PBEsol run on BaAg5Ga2 (Immm), (010) surface, 11.3 Å film (remark: doubtful) finished: density of states within about 0.2 eV of the Fermi level = 0.526 states/eV per atom
LDA run on Ni2AuCu (I-4m2), (100) surface, 5.5 Å film finished: density of states within about 0.2 eV of the Fermi level = 1.455 states/eV per atom, largest spin moment on one atom = 0.492 μB
HISS run on Ti4Mo (P21/m), (001) surface, 8.0 Å film finished: density of states within about 0.2 eV of the Fermi level = 0.957 states/eV per atom
r²SCAN run on Ir8Cu (I4/mmm), (110) surface, 11.4 Å film finished: density of states within about 0.2 eV of the Fermi level = 1.244 states/eV per atom
LDA run on tetragonal AlNiTi2(100) surface (I4/mmm, no. 139), 10.3 Å film finished: density of states within about 0.2 eV of the Fermi level = 1.107 states/eV per atom
AM05 run on tetragonal CuNi(001) surface (I41/amd, no. 141), 15.7 Å film finished: density of states within about 0.2 eV of the Fermi level = 1.401 states/eV per atom, spin polarisation near the Fermi level = -50.03 %, largest spin moment on one atom = 0.415 μB
PBEsol run on Co2Si-type Pd2Sn(010) surface, 4.3 Å film finished: density of states within about 0.2 eV of the Fermi level = 0.766 states/eV per atom
r²SCAN run on Heusler GaNbNi2(110) surface (Fm-3m, no. 225), 8.4 Å film finished: density of states within about 0.2 eV of the Fermi level = 0.715 states/eV per atom
r2SCAN+SOC run on monoclinic Au3Ca2Pd2(001) surface (C2/m, no. 12), 12.8 Å film finished: density of states within about 0.2 eV of the Fermi level = 0.341 states/eV per atom
r2SCAN+SOC run on trigonal IrMg6Pd2(10-10) surface (P-3m1, no. 164), 7.9 Å film (remark: doubtful) finished: density of states within about 0.2 eV of the Fermi level = 0.407 states/eV per atom
PBEsol run on orthorhombic PdTa5(010) surface (Cmmm, no. 65), 6.7 Å film (remark: doubtful) finished: density of states within about 0.2 eV of the Fermi level = 1.278 states/eV per atom
PBEsol run on orthorhombic AgAuCu2(110) surface (Pmmm, no. 47), 8.8 Å film (remark: doubtful) finished: density of states within about 0.2 eV of the Fermi level = 0.405 states/eV per atom
PBEsol run on trigonal IrPdRu(11-20) surface (P3m1, no. 156), 6.8 Å film finished: density of states within about 0.2 eV of the Fermi level = 1.369 states/eV per atom
PBEsol run on Pt5Cu7 (C2/m), (010) surface, 8.1 Å film finished: density of states within about 0.2 eV of the Fermi level = 0.709 states/eV per atom
HSE06 run on hexagonal Ga3Ge2Sc3Zn(10-10) surface (P-62m, no. 189), 17.6 Å film finished: density of states within about 0.2 eV of the Fermi level = 0.337 states/eV per atom
r2SCAN+D3(BJ) run on monoclinic HfSe2Te4Zr2 (Cm, no. 8) finished: density of states within about 0.2 eV of the Fermi level = 0.138 states/eV per atom
PBEsol run on tetragonal PtRhW(100) surface (I4mm, no. 107), 4.1 Å film finished: density of states within about 0.2 eV of the Fermi level = 1.053 states/eV per atom
MS-PBEl run on cubic AlPdTiZn (F-43m, no. 216) finished: density of states within about 0.2 eV of the Fermi level = 0.451 states/eV per atom, mean Fermi velocity = 4.430 10⁵ m/s
mBEEF run on Ca3PtAl3Sn2, (10-10) film, about 12 Å thick (on the ordered crystal's own axes), with Mg for the outermost Ca finished: density of states within about 0.2 eV of the Fermi level = 0.357 states/eV per atom
HSE06 run on cubic In2NNi6(111) surface (Fm-3m, no. 225), 17.3 Å film finished: density of states within about 0.2 eV of the Fermi level = 0.382 states/eV per atom
HSE06 run on tetragonal Ag2Cu4Ni (I4mm, no. 107) finished: density of states within about 0.2 eV of the Fermi level = 0.238 states/eV per atom
r2SCAN+SOC run on tetragonal Mo2Ta3W(101) surface (P4/mmm, no. 123), 12.1 Å film finished: density of states within about 0.2 eV of the Fermi level = 0.820 states/eV per atom
PBEsol+D3 run on Sn (P63/mmc), (0001) surface, 15.1 Å film, hydrogen-capped finished: density of states within about 0.2 eV of the Fermi level = 0.028 states/eV per atom
r²SCAN run on BaLaAl2Ge2 (P-3m1), (11-20) surface, 4.3 Å film finished: density of states within about 0.2 eV of the Fermi level = 0.725 states/eV per atom
HSE06 run on hexagonal GaNNb2(10-10) surface (P63/mmc, no. 194), 10.8 Å film finished: density of states within about 0.2 eV of the Fermi level = 0.379 states/eV per atom
HISS run on tetragonal Hf2InZn(110) surface (P4/mmm, no. 123), 6.4 Å film finished: density of states within about 0.2 eV of the Fermi level = 0.697 states/eV per atom
LDA run on IrNi (I41/amd), (001) surface, 11.2 Å film finished: density of states within about 0.2 eV of the Fermi level = 1.523 states/eV per atom
HSE12 run on monoclinic AlIn2Sr2 (C2/m, no. 12) finished: density of states within about 0.2 eV of the Fermi level = 0.335 states/eV per atom
HLE17 run on tetragonal AsBiCa2(110) surface (P4/mmm, no. 123), 7.5 Å film finished: density of states within about 0.2 eV of the Fermi level = 0.673 states/eV per atom
r²SCAN run on BMg2Pd2Pt4, (101) thin film, about 9 Å thick ({111} on the underlying cubic axes), with Hg for the outermost Mg (remark: doubtful) finished: density of states within about 0.2 eV of the Fermi level = 0.502 states/eV per atom
HSE06 run on monoclinic AgBPt2(100) surface (P21/m, no. 11), 11.2 Å film finished: density of states within about 0.2 eV of the Fermi level = 0.243 states/eV per atom
r²SCAN run on InLaPdPt, (10-10) thin film, about 8 Å thick, with Y for the outermost La finished: density of states within about 0.2 eV of the Fermi level = 0.553 states/eV per atom